First-principles data

With DFT-HSE06, we obtain for a Va_Al center in alpha-Al2O3 (lowest-energy structure taken separately for each charge) (remark: the supercell may bias an open shell's anisotropy; not checked against measurements) a P_min (q = -1, EF at VBM), lowest principal value of the elastic dipole tensor Pij (P > 0 for expansion) of 5.2 eV, a middle of the three eigenvalues of the elastic dipole P, charge state q = -1, Fermi level pinned at the VBM, P > 0 for expansion of 7.9 eV and a most positive principal value of the elastic dipole tensor for charge state -1, Fermi level pinned at the VBM (positive for an expansive defect) of 10.3 eV.
Calculations on the model's 11 Ga atoms bonded to five O in the amorphous InGaZnO4 in a stack of amorphous SiO2 film on amorphous InGaZnO4 with PBEsol on HSE06 geometries (remark: atoms' shifts narrowly missed their lab check; one small model of the interface) yield a site-averaged Ga 2p XPS binding energy shift from the mean peak position inside the amorphous InGaZnO4 (initial-state approximation) of 0.01 eV, a minimum Ga 2p binding-energy shift in the initial-state approximation, referenced to the mean line inside the amorphous InGaZnO4 layer of -0.20 eV and a highest initial-state Ga 2p binding energy shift with respect to the average inside the a-InGaZnO4 of 0.35 eV.
Calculations on the gas-phase dissociation Ge(vinyl)4 → Ge(vinyl)3 + C2H3 with r2SCAN-D4//ωB97X-D3(BJ) (remark: not checked against measurements) yield a bond dissociation energy (BDE) at 0 K of 3.27 eV.
Calculations on the formation of RuO(SiH2F)F3 from RuOF4 and SiH2 via gas-phase insertion with ωB97X-D3(BJ) (remark: a species has a lower, rearranged form) yield a ΔS_rxn at 298 K and 1 bar of -137.4 J/(mol K) and a ΔZPE of reaction of 15.8 kJ mol⁻¹.
With DFT-r2SCAN, we obtain for an O atom (bonded to 1 In, 1 Ga and 1 Zn; 3.95 Å from the defect) at an O vacancy holding one H (charge -1; as H on metal; the missing O was bonded to 3 In and 1 Ga; nearest metals Zn at 1.4 Å, In at 1.8 Å, In at 2.3 Å, Ga at 3.0 Å and Ga at 3.5 Å) in amorphous InGaZnO4 of low density (5.53 g/cm³) (remark: not checked against measurements; a learned potential made the glass; metals trap two of the electrons, and in HSE06 such forms are almost never as stable as charge +1; includes a lasting rearrangement of the glass; without the cell's charged background, about 0.2 eV higher per unit of positive charge; with the core hole its sign may differ) an O 1s binding energy shift in the initial-state approximation, relative to the O mean in the pristine film of 0.20 eV and a change in the atom's initial-state O 1s binding energy on introducing the defect of 0.32 eV.
Calculations on an isolated system of one neutral argon atom and one neutral tungsten atom (unrestricted formalism, lowest electronic state obtained) with scalar-relativistic r2SCAN yield an expectation value of the S² operator with the atoms 0.7 Å apart of 2.01, an expectation value of the S² operator with the atoms 0.8 Å apart of 2.01, an expectation value of the S² operator with the atoms 0.9 Å apart of 2.02, an expectation value of the S² operator with the atoms 1 Å apart of 2.01, an expectation value of the S² operator with the atoms 1.1 Å apart of 0.00 and an expectation value of the S² operator with the atoms 1.2 Å apart of 2.01.
Calculations on gaseous AlOBr⁻ (doublet, anion of: bromooxoaluminium) with ωB97X-D3(BJ) yield a stockholder (Hirshfeld) charge on Al of 0.10 e, a stockholder (Hirshfeld) charge on O of -0.71 e, a stockholder (Hirshfeld) charge on Br of -0.39 e, a Hirshfeld spin on Al of 0.71, a Hirshfeld spin on O of 0.16 and a Hirshfeld spin on Br of 0.13.
With rev-vdW-DF2, we obtain for the surface reaction CH3NH_ads → CH3_ads + NH_ads at the Al/Sc-terminated (111) surface of Al3Sc (remark: not checked against measurements) a surface reaction energy ΔE, each adsorbate in its own cell of -0.90 eV.
With LDA on r2SCAN+rVV10 geometries, we obtain for a slab model of the antipolar orthorhombic Pbca ZrO2 (210) surface (free-standing, 7 cation layers) (indices defined for lattice constants 10.1, 5.3, 5.1 Å, nothing adsorbed) (remark: not checked against measurements) a specific surface energy (mean of both faces) of 1.84 J m⁻², an E − E(bulk monoclinic P21/c) of 633.0 meV per cation, an E_rel of the parent crystal (reference: bulk monoclinic P21/c) of 26.4 meV per cation and a size of the vacuum-level shift from one face to the other of 0.12 eV.
With LAK on r2SCAN geometries, we obtain for an In atom (bonded to 5 O at 2.06 to 2.23 Å) in a-InGaZnO (In:Ga:Zn = 2:1:1) (quenched structure 7, no defects) (remark: such values missed their lab check, which had only other elements; a learned potential made the glass) a nuclear quadrupole interaction constant C_Q(¹¹⁵In) of 152 MHz.
Calculations on a Si dangling bond bonded to two C atoms and one N atom near the interface between nitrided SiO2 and 4H-SiC(11-20) (0.6 Å into the 4H-SiC from interface 2, total charge 0, reaction: Si• + H2O → Si-OH + H) with r2SCAN+rVV10 (remark: one path at one site in one model; the bonds that change differ from those named; an end point may not be fully relaxed; not checked against measurements) yield a ΔETS vs. DB⁰ + H2O(g) of 0.42 eV and an EFS relative to neutral DB + H2O(g) of -0.37 eV.
With PBEsol on r2SCAN geometries, we obtain for substitutional Sb solute on the Cu site at a coherent (111) twin boundary in Cu (space group Fm-3m) (remark: not checked against measurements) a ΔE_seg (site adjacent to the fault plane, nearest position, negative = segregation favored) of -0.079 eV.
With binary-encounter-Bethe (BEB) theory on Hartree-Fock orbitals with an ωB97M-V threshold, we obtain for gaseous Ti(CH2SiMe3)Cl3 (name: trichloro(trimethylsilylmethyl)titanium) (remark: not checked against measurements; Hartree-Fock's electronic state may differ from DFT's) a σ_ion (total, electron impact, 70 eV) of 25.7 Å², a σ_ion (total, electron impact, 100 eV) of 25.0 Å², a σ_ion (total, electron impact, 200 eV) of 19.6 Å², a σ_ion (total, electron impact, 500 eV) of 11.4 Å² and a σ_ion (total, electron impact, 1000 eV) of 6.88 Å².
With r2SCAN+rVV10//rev-vdW-DF2, we obtain for WI3* → WI2* + I* on W(110) (remark: this method puts whole depositions too far uphill; a bond is so stretched that an adsorbate may be little more than its pieces) a surface reaction energy ΔE, each adsorbate in its own cell of -0.46 eV.
With HSE06 ΔSCF on r2SCAN+rVV10 geometries, we obtain for a surface O atom (bonded to 2 Si; 2.2 Å below the surface's top heavy atom; one of 14 alike) of bare α-quartz SiO2(0001), closed by siloxane bridges (remark: its lab check passed, but had no case like this) an O 1s XPS binding energy on the vacuum scale with single-line experimental calibration of 538.22 eV.
With LAK + Boltzmann transport, we obtain for the (110) surface of CsCl-type IrAl covered by a thin melt-quenched ruthenium film (32×10¹⁸ atoms/m² layer, arithmetic mean of 2 samples, lateral supercell area 101 Å²) (remark: the same calculation in r2SCAN missed its lab check on pure metals; a learned potential made the layer; so thin a layer can crystallize, which makes the result depend on the cell; a wider cell would probably scatter more) a non-specularity 1 − p of electron scattering (0 if specular) of 0.348, a current-direction-averaged slope of film resistivity versus inverse thickness per surface, thick-film limit of 16.99 μΩ cm nm, a Δρ·d per surface, thick-film limit, I ∥ [001] of 4.74 μΩ cm nm and a Δρ·d per surface, thick-film limit, I ∥ [1-10] of 29.60 μΩ cm nm.
With r2SCAN+rVV10, we obtain for TiO2 in the rutile structure with Al on 1 of the Ti sites and F on 1 of the O sites in 8 formula units ((101) film strained to lattice-match MoO2, minimum-energy configuration among those sampled, P1 space group) (remark: not checked against measurements; for one orientation of the dopants) a strain energy relative to the unstrained cell of 113.9 meV per formula unit, an avg. in-plane stress (tensile +, compressive −) of 11.4 GPa, an in-plane film strain due to the basal lattice mismatch (positive if tensile) of 6.07 % and a film in-plane strain set through cell parameter c (positive in tension) of -5.52 %.
Calculations on COOH* dissociation to CO2* + H* on O/Ru(0001) with 11.8 O atoms/nm² (cell cross-section 1.02 nm^2) with rev-vdW-DF2 yield a breaking O-H bond distance at the TS of 1.53 angstrom, a rigid-slab imaginary frequency at the first-order saddle point, given as a positive number of 694 cm-1, a net Bader charge on the adsorbate in the activated complex of -0.39 e and a ΔE_ZPE‡ for the forward reaction of -0.20 eV.
With scalar-relativistic PBE0, we obtain for a free pair of neutral aluminum atoms (lowest-lying state found, measured from the free-atom dissociation limit) (remark: not checked against measurements) a two-body interaction energy at 0.1 Å separation of 12485.8 eV, a two-body interaction energy at 0.125 Å separation of 8767.1 eV, a two-body interaction energy at 0.15 Å separation of 6471.0 eV, a two-body interaction energy at 0.2 Å separation of 3827.2 eV, a two-body interaction energy at 0.25 Å separation of 2412.1 eV and a two-body interaction energy at 0.3 Å separation of 1601.3 eV.
Calculations on a Si_Ge center in diamond-cubic Ge (space group Fd-3m) (uncharged defects at 1E20/cm3, 300 K, relaxation-time approx.) with r2SCAN + T-matrix and Boltzmann transport (remark: this method missed its lab check) yield a phonon frequency at 50% thermal conductivity accumulation of 1.4 THz and a phonon mean free path at 50% cumulative thermal conductivity of 450 nm.
With r2SCAN+rVV10, we obtain for one Cr atom on free-standing monolayer 1T-TiS2 with two S vacancies, one in each face and as close as they can be (at its deepest site) (remark: a lower state that displaces an atom of the sheet isn't counted; a site away from the opening is lower) an absolute out-of-plane displacement from the sheet mid-plane of 2.30 angstrom, a Bader charge of Cr of 1.00 e, a closest Cr–S distance of 2.35 angstrom and a closest Cr–Ti distance of 2.95 angstrom.
Calculations on the recoil ejection of Cl from the surface of hydroxylated monoclinic HfO2(-111), with 2.3 terminal OH and 2.3 bridging OH per nm², then modified (OH replaced by Cl: 3.1 per nm²) (Cl knocked outward at 0° to the surface normal, starting 0.28 Å below the highest atom, 2 Cl-Hf bonds to the substrate, 1.31 nm² supercell at 0 K) with DFT-r2SCAN (remark: on a coarse k-mesh that may miss the band edges) yield a calculated VBM–CBM gap of the slab before the recoil kick of 4.53 eV.
With r2SCAN + a Boltzmann size-effect model, we obtain for YRu2Si2 (space group I4/mmm) ((001) top surface, current along [100], single crystal with fully diffuse surfaces) (remark: not checked against measurements; its bulk resistivity comes from a calculation that missed its lab check) a square-wire resistivity at 295 K and 5 nm linewidth of 58.6 μΩ·cm, a square-wire resistivity at 295 K and 10 nm linewidth of 37.7 μΩ·cm and a square-wire resistivity at 295 K and 20 nm linewidth of 27.4 μΩ·cm.
Calculations on antimony-doped ZrO2 in the polar Pca2_1 phase, Sb on 6.25% of cation sites with compensating V_O on 1.56% of O sites (all stresses relaxed to zero, one SQS model Zr30Sb2O63, homogeneous (not domain-wall) switching with polar and spacer layers swapped) with DFT (LDA) (remark: the same calculation in r2SCAN+rVV10 missed its lab check; real films switch at far lower fields) yield a forward-switching intrinsic Ec, from the steepest gradient of the energy–polarization path of 10.8 MV/cm and an intrinsic switching field from the maximum slope of the energy path, backward of 7.0 MV/cm.
Calculations on a same-plane pair of adjacent selenium vacancies in an isolated GaSe monolayer with r2SCAN+rVV10 + SOC (remark: such values missed their lab check) yield a (0/−) thermodynamic transition level above the valence band edge of 1.39 eV, a (0/−) thermodynamic transition level below the conduction band edge of 1.18 eV, a vacuum-aligned ε(0/-1) of -4.67 eV, a (−/2−) thermodynamic transition level above the valence band edge of 2.33 eV, a (−/2−) thermodynamic transition level below the conduction band edge of 0.24 eV and a vacuum-aligned ε(-1/-2) of -3.73 eV.
Calculations on a C atom (in a molecule with no bond to the surface; bonded to 3 H and C) of intact adsorbed acetic acid on NH2/NH-terminated β-Si3N4(0001) with 6.0 NH2 nm⁻² and 6.0 NH nm⁻² (adsorbed at a surface density of 0.67 × 10¹⁴ per cm²) with r2SCAN+rVV10 yield a C–H bond length of 1.09 angstrom, an interatomic distance between bonded C atoms of 1.50 angstrom and a z coordinate relative to the highest non-hydrogen atom of the slab without adsorbate of 3.4 angstrom.
Calculations on Fe substituting for Si at the Lomer dislocation in Si (space group Fd-3m) (Burgers vector 1/2⟨110⟩, line along ⟨110⟩, glide plane (001), core structure: 5/7 ring, one defect per 15.4 Å of line) with DFT-r2SCAN (remark: the crystal between the cell's cores is strongly sheared) yield a Fe nearest-neighbour distance at the dislocation core (q = -1) of 2.47 angstrom, a Loewdin partial charge of the iron atom at the dislocation core, for overall defect charge -1 of 1.03 e, a Hirshfeld moment on the Fe atom at the dislocation core (q = -1) of 3.71 μ_B, a distance of the lowest-energy site from the dislocation core centre, charge state -1 of 3.0 angstrom and an excess Voronoi volume of its most stable site in the clean dislocation core, for charge state -1 of 20.7 %.
Calculations on the gas-phase reaction SePh2 → SePh + Ph with ωB97M(2)//PBE0-D3(BJ) (remark: not checked against measurements) yield a bond dissociation enthalpy, ΔH_298 of 315.2 kJ mol⁻¹.
With r2SCAN+rVV10, we obtain for wurtzite GaN with Mg on 6.25% of the cation sites and W on 2.08% of the cation sites (stress-free, one quasi-random Ga44Mg3WN48 cell) an effective number of nearest neighbors of Ga of 3.9, an average bond length of Ga of 1.944 angstrom, an effective number of nearest neighbors of Mg of 3.9, an average bond length of Mg of 2.037 angstrom, an effective number of nearest neighbors of W of 4.0 and an average bond length of W of 1.875 angstrom.
Calculations on an O atom (bonded to 4 In; to 3 In without the defect; 2.76 Å from the defect) at interstitial H (charge +1; as a hydroxyl; nearest metals Zn at 2.2 Å, Zn at 2.3 Å, In at 2.7 Å, In at 2.7 Å and In at 2.8 Å) in a-InGaZnO (In:Ga:Zn = 4:1:1) with DFT-r2SCAN (remark: such values missed their lab check; a learned potential made the glass; includes a lasting rearrangement of the glass) yield a ¹⁷O quadrupolar coupling constant C_Q of 3.92 MHz and a quadrupole asymmetry parameter η of 0.33.
Calculations on an H atom (of a hydroxyl; nearest O at 0.974 and 2.76 Å; its O has Ga at 1.94 Å (which has 4 O), Zn at 2.25 Å (4 O), In at 2.27 Å (5 O)) at interstitial H (charge -1; as a hydroxyl; nearest metals Ga at 2.5 Å, In at 2.8 Å, Zn at 2.8 Å, Zn at 3.2 Å and Ga at 3.3 Å) in a-InGaZnO (In:Ga:Zn = 3:1:2) with DFT-r2SCAN (remark: such values missed their lab check, which had only other elements; a learned potential made the glass; it may ionize in a larger cell; metals trap two of the electrons, and in HSE06 such forms are almost never as stable as charge +1) yield a ²H QCC (C_Q) of 0.278 MHz and a quadrupole asymmetry parameter η of 0.03.
With DFT-PBEsol, we obtain for a P_i center in zinc-blende GaAs (defect charge of +1) (remark: from a small supercell, whose images affect the defect strongly) a d(P–As) for the 3rd nearest As atom of 3.22 angstrom, a P–As bond-stretching force constant k (3rd closest As atom) of 0.5 eV/Å², a P–Ga distance (4th nearest Ga atom) of 3.25 angstrom and a bond-stretching force constant k between P and its 4th closest Ga atom of 0.1 eV/Å².